| Crystal | System | Theory | Remark | Result |
|---|---|---|---|---|
| InGaZnO₄ in the amorphous phase | In atom (neighbours O at 2.01, 2.10 and 2.15 Å; H at 1.78 Å; nearest metal Ga at 3.17 Å; 1.78 Å from the defect) at an O vacancy holding two H (charge 0; as two H on metals; the missing O was bonded to 3 In and 1 Zn; nearest metals In at 2.1 Å, In at 2.3 Å, Zn at 2.3 Å, In at 2.4 Å and Zn at 2.9 Å) | LAK on r²SCAN geometries | such values missed their lab check, which had only other elements; a learned potential made the glass; includes a lasting rearrangement of the glass | C_Q(¹¹⁵In) -315 MHz; quadrupolar asymmetry 0.47 |
| amorphous In-Ga-Zn oxide (In:Ga:Zn = 3:1:2) | In atom (bonded to 5 O at 2.04 to 2.25 Å), defect-free, quenched sample 4 | LAK on r²SCAN geometries | such values missed their lab check, which had only other elements; a learned potential made the glass | C_Q(¹¹⁵In) 194 MHz |